Simulation summary

| Crystal | Space group | Case | Method | Result |
|---|---|---|---|---|
| trigonal Ge3Si5 | P3m1 | Ga atom occupying a Si lattice site (site 3 of 5), substituted fraction x = 1/20 | GGA-PBE | calculated energy separation between the highest filled and lowest empty states 0.000 eV |
| SnGeSb4Se8 | - | isolated sheet | WC | calculated energy separation between the highest filled and lowest empty states 0.019 eV |
| Mo2S3Se | P3m1 | neutral S interstitial, 24-atom cell | optB88-vdW | calculated energy separation between the highest filled and lowest empty states 0.035 eV |
| monoclinic TeSe | C2 | Br atom occupying a Te lattice site (site 2 of 2), Br doping level: 16.7% | AM05 | calculated energy separation between the highest filled and lowest empty states 0.000 eV |
| trigonal GaAlN2 | P3m1 | neutral Al interstitial, 36 atoms/cell | PBE0@PBE | calculated energy separation between the highest filled and lowest empty states 1.734 eV; total spin magnetic moment of the cell 1 μ_B; largest single-site spin moment (m_max) 0.158 μ_B |
| IrSi | P213 | Al substituting for Ir, 1 in 16 | SCAN | calculated energy separation between the highest filled and lowest empty states 0.000 eV |
| monoclinic LiSrSbS3 | P21/c | Ni atom occupying a Li lattice site, substituted fraction x = 1/4 | PBE0 | calculated energy separation between the highest filled and lowest empty states 2.333 eV; total spin magnetic moment of the cell 1 μ_B; largest single-site spin moment (m_max) 0.934 μ_B |
| HgSe | I-4m2 | neutral Hg vacancy, under -0.75% of biaxial strain in the (001) plane, 32-atom cell | GGA-PBEsol | calculated energy separation between the highest filled and lowest empty states 0.000 eV |